DFT results

Formula, System, Functional, Remark, "Monolayer thickness (from the uncoated surface's top atom to the molecules', not counting H) [Å]"
clean platinum (111) surface, "ordered monolayer of the phosphonic acid C2H7O3P (R-PO(OH)2 → RPO3H* + ½ H2, R = ethyl), 4.28 molecules per nm², 2 per cell", rev-vdW-DF2, this kind of calculation missed its lab check, 4.9
unpassivated (101̄0) face of wurtzite ZnO, "ordered monolayer of the carboxylic acid C19H38O2 (R-COOH → RCOO* + H*, R = octadecyl, H* on a surface anion), 4.47 molecules per nm², 3 per cell", rev-vdW-DF2, this kind of calculation missed its lab check, 20.9
clean tantalum (110) surface, "ordered monolayer of the carboxylic acid C12H22O2 (R-COOH → RCOO* + ½ H2, R = undec-10-enyl), 5.21 molecules per nm², 2 per cell", rev-vdW-DF2, "this kind of calculation missed its lab check; a carboxylate has bent over, and binds through its carbon too", 14.1
pristine AlN(101̄0), "ordered monolayer of the thiol C6HF5S (R-SH → RS* + H*, R = pentafluorophenyl, H* on a surface anion), 3.24 molecules per nm², 2 per cell", rev-vdW-DF2, this kind of calculation missed its lab check, 5.8